[HSE06 hybrid DFT] Pb5SnS4Se2 (Cmmm) (remark: doubtful: it includes the strain energy of another functional's geometry): ΔE_mix vs. I4/mmm Pb3S2Se and I4/mmm Sn3S2Se = -0.721 meV atom⁻¹